First-principles data

V₃Si₂O₈ (space group Cmce, no. 64) by DFT (r2SCAN) → atomic volume 10.0 Å³ per atom
Ti2NbZn (space group I4/mmm) by r2SCAN+rVV10 → shear modulus μ 52 GPa, Young's modulus (Y) 138 GPa
PbS2 (space group P-3m1) by r2SCAN+rVV10 → κph,a (300 K, r2SCAN BTE) 5.51 W m⁻¹ K⁻¹, κ_lat,b (300 K, BTE, r2SCAN) 5.51 W m⁻¹ K⁻¹, lattice thermal conductivity κL in the c direction at 300 K from the phonon BTE with the r2SCAN functional 1.26 W m⁻¹ K⁻¹, thermal-conductivity-weighted median phonon mean free path at 300 K from r2SCAN BTE calculations 22.8 nm, average LTC at 300 K excluding isotope scattering, from r2SCAN Boltzmann transport calculations 4.10 W m⁻¹ K⁻¹, four-phonon contribution to the total scattering rate of heat-carrying phonons at 300 K (BTE, r2SCAN) 7.0 %
Zr₃Sc₄O₁₂ (space group P-1, no. 2) by a fit to the RPA's screening (on r2SCAN's bands) → range-separation parameter of the model dielectric function 1.45 Å⁻¹
GaCo₅Mn₄ (space group R-3m, no. 166), wavelength: 300, thickness: 10 by r2SCAN, from the optical spectrum → ħω_p (Drude) 2.34 eV
Ca6VO8 (space group Fm-3m) by DFT (r2SCAN) (remark: the magnetic order is undecided) → maximum local magnetic moment 0.79 μ_B, net magnetization 0.00 T, energy change from FM to the most stable non-FM ordering -1 meV per magnetic atom
ZnCu₂(0001) surface (space group P-3m1, no. 164) by DFT (r2SCAN) → surface formation energy 1.26 J/m2
Co₂Ge (space group Pnma, no. 62) by DFT (PBEsol) → bulk elastic modulus 213 GPa
V₆Fe₄Mn₃O₂₄ (space group P-1, no. 2) by r2SCAN+U → maximum local magnetic moment 4.14 μ_B, net magnetization 0.00 T, energy change from FM to the most stable non-FM ordering -25 meV per magnetic atom
Bi₂S₃ (space group R-3m, no. 166) by HSE06+D3 → magnetization M 0.00 μB/atom
Cd₂MgSe₃ (space group Imm2, no. 44) by a photodiode's simulation (drift-diffusion, with HSE06's gap and carriers and r2SCAN+rVV10's spectrum) (remark: for evenly absorbed light, since the calculation absorbs none) → PD bandwidth 8.65 GHz, photodiode saturation current density 2314.7 A/cm²
GaAuMg (space group P-62m, no. 189) by DFT (r2SCAN) → bulk elastic modulus 88 GPa
ABW-type AlRbSiO₄ by DFT (r2SCAN) → crystal density 3.16 g cm⁻³, energy relative to competing phases -49 meV/atom, crystal binding energy relative to isolated atoms 5.93 eV/atom [experimental value: density = 3.14 g/cm³]
RuNbSb half-Heusler by r2SCAN+rVV10 → atomic volume 19.3 Å³ per atom
Al₄SbAs₃ (space group P-43m, no. 215) by r2SCAN+rVV10 → heat of formation -0.48 eV/atom
CaO (space group Pm-3m, no. 221) by DFT (r2SCAN) → calculated smallest direct band-gap energy Eg,dir 3.58 eV [experimental value: CaO (NaCl structure, Fm-3m): smallest direct gap = 6.88 eV (2 K, at X)]